DFT results

We ran r2SCAN on Zn9Pt16Mg24 in R3m, No. 160 and found that its volumetric mass density is 8.54 g/cm^3, its energy above the convex hull of competing phases is 38 meV/atom, its cohesive energy (E_coh) is 3.63 eV/atom and its total DOS at the Fermi energy is 0.34 per eV per atom. We ran r2SCAN on C15 HfCo2 in Fd-3m and found that its maximum on-site magnetic moment is 1.34 Bohr magnetons, its μ0M is 0.58 T, its magnitude of the spin polarisation P at the Fermi energy is 8 % and its energetic preference for ferromagnetism over the lowest-lying alternative ordering is 70 meV per magnetic atom. When Zr4SiC2 in Cmcm, No. 63 is calculated with r2SCAN, the heat of formation is -0.89 eV/atom. We ran r2SCAN on the (310) BeBCN3 surface in C2221, No. 20 and found that its IP is 6.36 eV. We ran HSE06 on Co8Ca3NaKGe8 in I4mm, No. 107 and found that its computed bandgap is 0.00 eV. When Sn16MoGe8Si7 in P-4, No. 81 is calculated with r2SCAN, the V/N is 28.3 A^3/atom. When Pd4YLaBa2 in P2/c, No. 13 is calculated with r2SCAN, the V/N is 27.7 A^3/atom. We ran evGW0 from r2SCAN on Be2Si3CN4 in P21, No. 4 and found that its evGW0 direct band gap is 6.01 eV. When a neutral Cu vacancy in sulvanite-type Cu3VTe4 in P-43m (Cu-rich) is calculated with r2SCAN, the energy of formation is 0.83 eV. Measurements on Bi2O3 (β, tetragonal, P-421c) find a band gap of 2.58 eV. When Bi2O3 in P63mc, No. 186 is calculated with r2SCAN, the computed direct band gap is 2.20 eV. When Ga2AgHf7 in P4/mmm, No. 123 is calculated with r2SCAN, the V/N is 19.6 A^3/atom. We ran r2SCAN on the (105) surface of MnPd5Cd4 in P4/mmm and found that its Ead (intact H2S, r2SCAN) is -0.42 eV. We ran r2SCAN on the (10-11) surface of WP in P-6m2 (remark: on the W side of (10−11), next to W) and found that its r2SCAN E_act for H2O_ads dissociation is 0.70 eV, its r2SCAN TS energy for H2O dissociation relative to the gas-phase molecule and clean surface is -0.13 eV and its DFT-r2SCAN energy of side-by-side H2O dissociation products is -2.24 eV. We ran DD-r2SCANH with spin-orbit coupling on Al6ZnOs4Si in P21, No. 4 and found that its computed bandgap is 0.90 eV. When ordered Sr0.5Ca0.5HfO3 in P42/nmc, No. 137 is calculated with r2SCAN, the net spin moment is 0.00 μB per atom. When Sn3Zn3Sb6O16 in Pccm, No. 49 is calculated with r2SCAN, the net spin moment is 0.00 μB per atom. When La2LiO2 in I4/mmm, No. 139 is calculated with r2SCAN, the volumetric mass density is 4.41 g/cm^3, the cohesive energy (E_coh) is 5.46 eV/atom and the total DOS at the Fermi energy is 0.365 per eV per atom. When the (0001) surface of NaTiW3Si8N16 in P-6m2 is calculated with r2SCAN, the E_surf is 0.27 J/m². We ran r2SCAN+rVV10 on Mo12Zr6O47Se in Cm, No. 8 and found that its shear modulus μ is 20 GPa and its Young's modulus is 48 GPa. We ran an estimate of Ce³⁺'s light (r2SCAN+U ΔSCF and a learned potential's force constants) on LuKCs2H6 in Fm-3m, No. 225 and found that its estimated ΔE_Stokes(Ce³⁺) is 0.24 eV and its estimated bandwidth of each component of the Ce³⁺ emission doublet at 300 K is 312 meV. We ran r2SCAN+D4 on BiSbO2S in P21/m, No. 11 and found that its V/N is 20.0 A^3/atom. When Rh3Ni3O8 in P4332, No. 212 is calculated with r2SCAN, the volumetric mass density is 6.85 g/cm^3, the energy above the convex hull of competing phases is 35 meV/atom, the cohesive energy (E_coh) is 4.78 eV/atom and the total DOS at the Fermi energy is 0.16 per eV per atom. We ran r2SCAN on SrMgHf2S6 in C2/m and found that its net spin moment is 0.00 μB per atom. We ran r2SCAN on a neutral vacant sulfur site (VS) in Ni2MgBaLi3K3Cs2As4S4 in P-1, No. 2 (S-rich regime) and found that its energy of formation is 4.65 eV.